Simulation summary

At the HSE06 on r2SCAN geometries level, an O atom (bonded to 2 In, 1 Ga and 1 Zn at 1.90 to 2.25 Å) in amorphous InGaZnO4 (sample 2, generated by quenching, no defect introduced) (remark: such values missed their lab check; a learned potential made the glass) shows a ¹⁷O quadrupolar coupling constant C_Q of -4.03 MHz.